Calculated properties

* barium mercury oxide (BaHgO2) [R-3m]: r2SCAN+rVV10 net magnetization 0.0 μ_B/atom
* HgHCl [P4/nmm]: rev-vdW-DF2 net magnetization 0.0 μ_B/atom
* thallium nickel chloride (TlNiCl3) [Pm-3m]: r2SCAN+U+rVV10 net magnetization 0.0 μ_B/atom
* manganese rhodium antimonide (MnRhSb) [F-43m]: r2SCAN+rVV10 (remark: the magnetic order is undecided) net magnetization 1.2 μ_B/atom [observed: saturation moment per atom = 1.21 μB (C1_b half-Heusler)]